| Compound | Symmetry | System | Functional | Remark | Result |
|---|---|---|---|---|---|
| β-Si3N4(0001) with surface densities of 6.0 nm⁻² for NH2 and 6.0 nm⁻² for NH | - | band of the antisymmetric N-H stretch of weakly hydrogen-bonded NH2 bonded to Si (3 modes per cell) at the reacting site before the step N-H* + HfCp(NMe2)3 → N-Hf(C5H5)(NMe2)2* + HNMe2, 1.5 nm² cell | GGA-PBEsol | such values missed their lab check in r2SCAN+rVV10 | mean harmonic wavenumber weighted by IR intensity 3509 cm^-1 |
| Mo adatom (single) on Mo(110), top layer Mo_3Ga in composition | - | - | transition-state theory on r²SCAN+rVV10 | not checked against measurements; the added element's arrangement is assumed; the prefactor is assumed, and may be tenfold off | exchange rate per path with a surface atom at 25 °C 1.6e-07 s⁻¹; exchange rate per path with a surface atom at 100 °C 0.0012 s⁻¹; exchange rate per path with a surface atom at 250 °C 30 s⁻¹; exchange rate per path with a surface atom at 400 °C 8400 s⁻¹ |
| α-cristobalite SiO2(101) with a single-silanol density of 4.9 × 10^14 cm⁻² | - | etch step (*O)3Si(OH) + HCl(g) → (*O)2SiCl(OH) + *OH (HCl breaking the Si-O back bond), 1.63 nm² cell | rev-vdW-DF2//r²SCAN+rVV10 | r2SCAN+rVV10 missed its lab check on barriers | activation barrier relative to the adsorbed state 1.34 eV; ETS relative to the separated reactants 0.94 eV; reverse barrier 0.01 eV; largest cumulative energy rise between any state and a later one on the reaction pathway 1.34 eV |
| otherwise H-covered Si(110) | - | band of the bend of SiH bonded to three Si (mixed with the bend of SiH bonded to Ge and two Si; one mode per cell) at the reacting site before the step SiH2Cl2(g) → SiHCl2* + H* (at two bonded surface atoms (bare Ge and bare Ge)), 1.3 nm² cell | rev-vdW-DF2 | not checked against measurements | infrared intensity per cell for polarization perpendicular to the surface 0.0 km/mol |
| dangling Si orbital (three Si back-bond partners) close to the boundary between a nitrided SiO2 dielectric and (001)-oriented Si | - | 1.4 Å into the Si from interface 1 | HISS | one site in one model; the same calculation in HSE06 failed its lab check | Et − Ev (+1/0), Si 0.03 eV; Et − Ev (0/-1), Si 1.16 eV |
| silver subfluoride (Ag2F) | P-3m1, #164 | r2SCAN structure | r²SCAN + spin-orbit coupling + Boltzmann transport with a constant relaxation time | the same calculation in r2SCAN missed its lab check on Hall coefficients for a constant mean free path; so anisotropic that a polycrystal's value can lie far from the mean | ordinary low-field Hall coefficient RH for B ∥ a at 295 K (negative for electrons) -5.87 ×10⁻¹⁰ m³/C; low-field ordinary RH (295 K, H ∥ c) -2.86 ×10⁻¹⁰ m³/C; directionally averaged low-field Hall coefficient R0 at T = 295 K -4.87 ×10⁻¹⁰ m³/C |
| clean Rh(111) | - | F atom (bonded to Mo, and to Rh of the surface; one of 4 alike) of intact adsorbed MoF6, coverage 1.01 per nm² | PBEsol ΔSCF on r²SCAN+rVV10 geometries | not checked against measurements | ΔBE(F 1s) vs. F bonded to Mo in MoF6(g) (adsorbate-free surface work function Φ added) -4.59 eV |
| alpha-ThSi2-type lanthanum disilicide | I41/amd, #141 | r2SCAN structure | HSE06 + Boltzmann transport with a constant mean free path | not checked against measurements | three-axis average of the transverse orbital MR at a field-mean free path product of 100 T nm 2.0 %; three-axis average of the transverse orbital MR at a field-mean free path product of 1000 T nm 39 %; three-axis-averaged longitudinal orbital magnetoresistance at Bλ = 100 T·nm 1.1 %; three-axis-averaged longitudinal orbital magnetoresistance at Bλ = 1000 T·nm 21 % |
| zb-AlN:Sc with Sc on 16.7% of cation sites | - | stress-free, one quasi-random Al40Sc8N48 cell | LDA | not checked against measurements | relative energy with respect to the wurtzite phase 62.7 meV per formula unit |
| W (wolfram) | Im-3m, #229 | tungsten vacancy migration, self-diffusion | r²SCAN | - | Q with thermal equilibrium vacancies 5.51 eV |
| (110) face of zinc-blende ZnS covered with one H2S per outermost zinc atom, with one in three molecules dissociated into SH and H | - | band of the S-H stretch of SH bonded to three Zn (2 modes per cell), 1.2 nm² cell | r²SCAN+rVV10 | - | harmonic vibrational frequency of the band's lowest mode 2553 cm^-1; highest harmonic normal-mode frequency within the band 2586 cm^-1; ω_harm for an E-field along the surface normal 2573 cm^-1; harmonic vibrational wavenumber for polarisation in the surface plane 2566 cm^-1 |
| (10-14) facet of MgCl2 | - | reaction Mg(PEt3)2* + 2 Cl* → Mg vacancy + MgCl2(PEt3)2(g) at a top Mg atom (originally bonded to 5 Cl), 1.56 nm² cell | r²SCAN+rVV10 | not checked against measurements; a state may be metastable | desorption energy (E_des) of the etch product 2.35 eV |